First-principles data

When germanium-doped Hf₀.₇₅Zr₀.₂₅O₂, orthorhombic, space group Pbcn (No. 60), 3.12% cation-site doping (stress-free, Hf₂₃Zr₈GeO₆₄ SQS supercell, one configuration) is calculated with r²SCAN+rVV10, the effective coordination number of O is 2.9 and the mean bond length of O is 2.076 Å. We ran rev-vdW-DF2//r²SCAN+rVV10 on the reaction MnI2* → Mn vacancy + MnI2(g) at a top Mn atom (originally bonded to 5 Cl) on (10-14) facet of MnCl₂ (periodic surface cell, 1.58 nm² in area) (remark: not checked against measurements) and found that its desorption energy of the etch product is 2.31 eV.